Computed values

formula	symmetry	system	functional	remark	ZFS parameter D (spin-spin only) [MHz]	magnitude of the spin-spin contribution to the fine-structure parameter E [MHz]
3C-carborundum	F-43m	Mg_Si, 3C host, spin-1 defect in charge state 0, symmetry close to C_3v	DD-PBE0 on HSE06 geometries	such values missed their lab check; not corrected for spin contamination	1528	0.00